formula; space group; theory; remark; net magnetization [Bohr magnetons per atom]
Ni26Bi15S16; Pm, monoclinic; r2SCAN+rVV10; the magnetic order is undecided; 0.0